Simulation summary

When the gas-phase reaction NbCl5 + N2H4 → Nb(NH2NH)Cl4 + HCl is calculated with PBE0-D3(BJ)//ωB97X-D3(BJ) (remark: the same calculation in ωB97M-V missed its lab check on transition metals' reaction enthalpies), the molar reaction enthalpy ΔrH at T = 298 K is -35.8 kJ mol⁻¹.
When slip by 1/3[-12-10] on (10-10) in SiC in P63mc (between atomic planes 1.78 Å apart) is calculated with PBEsol on r2SCAN geometries (remark: not checked against measurements), the unstable stacking fault energy γ_usf with relaxation only normal to the slip plane is 3847 mJ/m².
When Si-terminated NbSi2(10-12) with an adsorbed H atom is calculated with rev-vdW-DF2, the minimum adsorbate–surface H–Si distance is 1.62 Å and the minimum adsorbate–surface H–Nb distance is 2.05 Å.
We ran r2SCAN+rVV10 on one Ne atom in Si30C10O55H30 supercell representing OSG (SiCOH) with 1 terminal methyl per 3 Si (static geometry at the minimum-energy site of one simulation cell, centre 2.94 Å from the closest atom of the guest-free glass, closest contact Ne···H = 2.95 Å) (remark: the glass is a bond-switching model) and found that its Bader topological charge of Ne is -0.01 e, its largest shift in position of a host atom is 0.07 Å and its strain energy of the glass network is 0.00 eV.
We ran ωB97M-V//ωB97X-D3(BJ) on the gas-phase dissociative ionization e⁻ + PPhCl2 → PCl2⁺ + Ph + 2 e⁻ (remark: not checked against measurements) and found that its 0 K thermochemical threshold energy is 11.95 eV.
We ran ωB97X-D3(BJ) on gaseous RuF6 (name: ruthenium hexafluoride) and found that its ZPVE is 0.400 eV, its lowest harmonic vibrational frequency is 150 1/cm and its highest normal-mode frequency (harmonic) is 764 1/cm.
We ran HSE06-D3//r2SCAN+rVV10 on AlCl3 adsorbed on fluorinated rutile GeO2(110), with 5.6 terminal F and 5.6 bridging F per nm² (coverage 0.93 per nm², intact) (remark: not checked against measurements; the gap nearly closes, so it's sensitive to the cell and method; depends on the slab's thickness; counts from the monomer, though the vapour can be largely dimers; at best metastable, as a reacted form is lower in r2SCAN+rVV10) and found that its adsorption energy E_ads (negative = exothermic) is -1.00 eV.
We ran rev-vdW-DF2 on GaCl3 adsorbate on a clean TiSi2(001) substrate (C54 phase) (coverage 0.64 per nm², reacted: split into Ga (on Si) and 3 × Cl (on Ti), 3 Ga-Cl bonds opened) (remark: not checked against measurements; the thin slab distorts; counts from the monomer, though the vapour can be largely dimers; the surface is metastable, as it has a lower form; other products may be lower) and found that its reactive adsorption energy relative to the gas-phase molecule (negative = exothermic) is -4.46 eV.
We ran LC-ωPBE-D3(BJ)/SMD//B3LYP-D4 on NH3-promoted Si–N hydrolysis of the silicon nitride model cluster Si(OH)3-N(SiH3)2 in water (1 M etchant, 3 more waters treated explicitly, associative channel) (remark: this method missed its lab check; ωB97M-V's Si-N barriers are far below those from measured etch rates) and found that its overall free-energy barrier ΔG‡ (25 °C, largest climb from the reactants or any earlier minimum) is 71.1 kJ mol⁻¹ and its per-bond log10 TST rate (rate in s⁻¹) for 1 M etchant at T = 25 °C is 0.3.
We ran ωB97X-D3(BJ) on gaseous Zr(NMe2)(OH)2⁻ (singlet, anion of: (dimethylamido)dihydroxozirconium) (remark: more diffuse functions might bind the anion more) and found that its charge on the Zr atom from Hirshfeld population analysis (HPA) is -0.03 e, its Hirshfeld charge on the NMe2 ligand is -0.34 e and its Hirshfeld group charge of each hydroxido ligand is -0.32 e.
We ran PBEsol on rescaled r2SCAN geometries on a substrate-free layer, 2.35 nm thick, parallel to the (0001) plane of hexagonal Ru in P6_3/mmc (11 monolayers) and found that its density of states at the Fermi level is 0.854 states/(eV atom).
When orthorhombic YRhGe in Pnma (geometry optimized at the r²SCAN level, axis convention b < a < c) is calculated with GGA-PBEsol, the average Fermi velocity is 3.92 ×10⁵ m/s.
When a free-standing (100) film of 4 cation layers cut from antipolar orthorhombic (Pbca) ZrO2 (indexed on a 10.1 × 5.3 × 5.1 Å cell, bare) is calculated with HSE06 on r2SCAN+rVV10 geometries (remark: not checked against measurements), the surface formation energy (mean of both faces) is 1.74 J/m2, the energy with respect to the bulk monoclinic (P21/c) phase is 783.5 meV per cation, the parent-crystal ΔE vs. bulk monoclinic (P21/c) is 55.1 meV per cation and the vacuum-level difference ΔE_vac between the two sides (absolute value) is 0.00 eV.
We ran r²SCAN on a Ga atom (neighbours O at 1.80, 1.85 and 1.88 Å; nearest metal Ga at 2.73 Å; 1.9 Å from the defect) at an O vacancy (charge +1; the missing O was bonded to 2 In and 2 Ga; nearest metals Ga at 1.8 Å, Ga at 1.9 Å, In at 2.2 Å, In at 2.4 Å and Ga at 3.5 Å) in amorphous In-Ga-Zn oxide (In:Ga:Zn = 3:2:1) (remark: not checked against measurements; a learned potential made the glass; this method's Ga and In couplings were 30 to 70% too small in two measured radicals; the isotropic part lacks core polarization; this form is never the stable one in HSE06) and found that its isotropic component of the ⁶⁹Ga hyperfine coupling tensor is 479 MHz, its ⁶⁹Ga principal hyperfine coupling (smallest in magnitude) is 428 MHz, its ⁶⁹Ga hyperfine tensor eigenvalue of second-largest magnitude is 438 MHz and its gallium-69 principal hyperfine parameter A of largest magnitude is 572 MHz.
We ran RPBE ΔSCF on r2SCAN+rVV10 geometries on a C atom (bonded to 2 H, C and Ga, and to Ni of the surface) of intact adsorbed GaEt3 on bare NiSi (010) substrate (Pnma axes, b < a, c) (surface coverage 0.89 nm⁻²) (remark: not checked against measurements; the thin slab distorts; the surface is metastable, as it has a lower form; partly dissociated, with a bond stretched by over 18%; at best metastable, as a reacted form is lower) and found that its core-level C 1s binding-energy shift (relative to C bonded to 2 H, C and Ga in gaseous GaEt3, after adding the adsorbate-free surface's work function) is -1.39 eV.
We ran PBE0-D3(BJ)/SMD//B3LYP-D4 with no outer waters on [MoCl5(H2O)] + Cl⁻ = [MoCl6]⁻ + H2O in water (remark: the same calculation in ωB97M-V/SMD missed its lab check; the method's mean absolute error on like measurements is 8.8 log units) and found that its log10 K_assoc at T = 25 °C is 11.7.
We ran r2SCAN+rVV10//rev-vdW-DF2 on acac adsorbed on Al-terminated θ-CuAl2(001) precovered with 10.9 O per nm² (1.46 nm² cell, acac: acetylacetonate) (remark: the same calculation in rev-vdW-DF2 missed its lab check on clean surfaces; the surface itself rearranges; the layer has a lower arrangement that the search missed; may include a further rebuilding of the surface) and found that its E_form (ref. CH4(g), H2O(g), H2(g)) is 3.29 eV and its ΔE_ads relative to the clean surface (positive = weaker adsorption) is 0.22 eV.
When electron-impact ion-pair formation from gas-phase BCl2(NSi2H6) yielding BCl2⁺ and NSi2H6⁻ is calculated with r2SCAN-D4//ωB97X-D3(BJ) (remark: not checked against measurements), the 0 K thermochemical threshold energy is 10.04 eV.
We ran HSE06-D3(BJ)//r2SCAN+rVV10 on the reaction N-SiH3* + NH2 → N-SiH2* + NH3 (hydrogen abstraction by a radical; following N-H* + SiH3(NiPr2) → N-SiH3* + HNiPr2; the grafted Si is bonded to one NH of the surface) on β-Si3N4(0001) with 6.0 NH2 and 6.0 NH per nm² (1.50 nm² cell) (remark: not checked against measurements; no other adsorption site was searched) and found that its initial-state adsorption energy ΔE_ads (negative if energetically favourable) is -0.13 eV.
When gaseous OsMe⁻ (triplet, anion of: methylosmium) is calculated with ωB97M-V//ωB97X-D3(BJ) (remark: the singlet is spin-contaminated, so the true gap is probably about twice this; a ground state's spin is unsure), the Eel(S = 0) − Eel(S = 1) is 0.44 eV.
We ran HSE06 on r2SCAN geometries on a Ga atom (bonded to 4 O; 3.35 Å from the defect) at an O vacancy (charge 0; the missing O was bonded to 2 In and 1 Ga; nearest metals Ga at 1.4 Å, In at 1.7 Å, In at 2.3 Å, Ga at 3.3 Å and Zn at 3.8 Å) in a-InGaZnO4 (low density, 4.75 g/cc) (remark: such values missed their lab check; a learned potential made the glass) and found that its quadrupole interaction constant C_Q of the ⁷¹Ga nucleus is 13.3 MHz.
When the gas-phase reaction GaCp → Ga + Cp is calculated with PBE0-D3(BJ) (remark: not checked against measurements), the bond dissociation enthalpy (BDE) at 298 K is 348.9 kJ mol⁻¹ and the reaction entropy at a temperature of 298 K and a pressure of 1 bar is 151 J/(mol K).
We ran ωB97M-V//r2SCAN+rVV10 on the reaction Si* + F* + HCl(g) → SiCl* + HF(g) at a top Si atom (originally bonded to 3 O and 1 F) on α-cristobalite SiO2(101) with 4.9 F atoms per nm² (lateral cell area of 1.63 nm²) (remark: not checked against measurements) and found that its reaction energy of the ligand's uptake is 0.50 eV.
We ran PBE0-D3(BJ)/SMD//B3LYP-D4 with no outer waters on the aqueous conversion of [TiF3(OH)2]⁻ (trigonal bipyramidal, singlet) to [TiF3(OH)2(H2O)]⁻ (octahedral, singlet) (balanced by liquid water) (remark: not checked against measurements) and found that its ΔG⦵ at 25 °C is 13.4 kJ mol⁻¹.
When HCl on NH2/OH/NH-terminated amorphous Si2N2O (1.7/3.4/3.4 groups per nm²) (coverage 0.85 per nm², reacted: split into Cl (unbound) and H (on N), 1 Cl-H bond opened) is calculated with RPBE-D3//r2SCAN+rVV10 (remark: not checked against measurements; one small patch, and a learned potential made the glass; the surface is metastable, as it has a lower form; other products may be lower), the reactive adsorption energy relative to the gas-phase molecule (negative = exothermic) is -0.98 eV.
We ran r2SCAN+rVV10 on an unsupported 6-cation-layer slab model of the brookite TiO2 (001) surface (indexing cell: 9.2 × 5.4 × 5.1 Å, surface substitution: O → 2 F, count on each face: 1 per 50 Å² cell) (remark: not checked against measurements) and found that its average surface M–O_3c bond length is 1.97 Å and its average Bader charge on surface O atoms bonded to 3 cations is -1.17 e.
We ran ωB97M-V/C-PCM//B3LYP-D4 on the aqueous cleavage of the Zn-O bond of Zn(OH)(H2O)2-OSn(OH)3 (a cluster model of an oxide of In, Ga, Zn or Sn, such as IGZO or ITO) by oxalic acid (3 further explicit waters, etchant at 1 mol/L, a path on which the metal first binds the new group) (remark: this method missed its lab check; the change with temperature is unreliable; the vibrations don't confirm a saddle; the metal has fewer neighbors than in many solids, so may react far more easily than its film; the metal may hold too few waters; ωB97M-V's barriers on metals are below measured ones; forms with a further bridge, which can be much lower, were left out) and found that its per-bond log10 TST rate (rate in s⁻¹) for 1 M etchant at T = 80 °C is 5.3.
When a Ga atom (bonded to 5 O; 3.81 Å from the defect) at interstitial H (charge +1; as a hydroxyl; nearest metals In at 2.6 Å, In at 2.7 Å, In at 2.7 Å, Zn at 2.8 Å and Ga at 3.2 Å) in amorphous phase of In-Ga-Zn-O with 2:1:1 cation stoichiometry is calculated with r²SCAN (remark: not checked against measurements; a learned potential made the glass; without the cell's charged background, about 0.2 eV higher per unit of positive charge; with the core hole its sign may differ), the ΔEB(Ga 1s, initial state) with respect to the pristine-film Ga average is -0.21 eV and the Ga 1s BE shift (initial state only, same atom, defective minus pristine) is 0.15 eV.
We ran ωB97M-V/SMD//B3LYP-D4 on the aqueous cleavage of the Si-O bond of Si(CH(CH3)2)(OH)2-OSiH3 (a cluster model of a low-k film or a silane's monolayer) by water (3 additional explicit water molecules, pure water, associative mechanism) (remark: this method missed its lab check) and found that its gas-phase electronic contribution to the activation free energy at 25 °C is 29.9 kJ mol⁻¹, its continuum solvation component of the Gibbs free energy barrier at 25 °C is 12.6 kJ mol⁻¹, its ΔZPE term of the free-energy barrier ΔG‡ at 25 °C is 15.9 kJ mol⁻¹, its thermal enthalpy component of the free energy barrier at 25 °C is -7.0 kJ mol⁻¹ and its entropic component of the activation free energy (−TΔS, 25 °C) is 60.8 kJ mol⁻¹.
We ran r²SCAN on one N atom replacing one O atom in amorphous In-Ga-Zn oxide (In:Ga:Zn atomic ratio 2:3:1) (O site, d(O–Ga) = 1.86, 2.06 Å and d(O–In) = 2.20, 2.23 Å in the pristine structure) (remark: a learned potential made the glass; not checked against measurements, and a related check on crystals missed; the RPA puts such levels lower in energy; one site in one model) and found that its Ec − ε(1+/1−) is 0.98 eV.
When the surface reaction Si3H8* → SiH3SiHSiH3* + H* on the Si-terminated PtSi(011) surface (axes b < a < c) is calculated with optB88-vdW//rev-vdW-DF2 (remark: the same calculation in rev-vdW-DF2 missed its lab check), the transition-state energy relative to the adsorbed reactant is 0.21 eV and the Ea,app (from the gas-phase reactant) is -0.38 eV.
When the calcium–ruthenium neutral-atom pair in isolation (for the lowest-energy unrestricted determinant found) is calculated with scalar-relativistic r2SCAN, the N↑ − N↓ at 1.2 Å separation is 0.00, the N↑ − N↓ at 1.3 Å separation is 0.00, the N↑ − N↓ at 1.4 Å separation is 0.00, the N↑ − N↓ at 1.5 Å separation is 0.00, the N↑ − N↓ at 1.6 Å separation is 0.00 and the N↑ − N↓ at 1.8 Å separation is 2.